| crystal | system | theory | remark | isotropic ¹¹B hyperfine coupling constant [MHz] | ¹¹B anisotropic hyperfine constant b (A∥ = a + 2b) [MHz] |
|---|---|---|---|---|---|
| cubic BN | Ti_B center, charge -1, spin 1, about Td symmetry, nucleus: B with 4 N at 1.53 to 1.57 Å, 5.13 Å from the atom with the most spin, mean of 12 alike | DFT-HSE06 | in a test radical the isotropic part was over 25% off the all-electron value | 0.25 | 0.15 |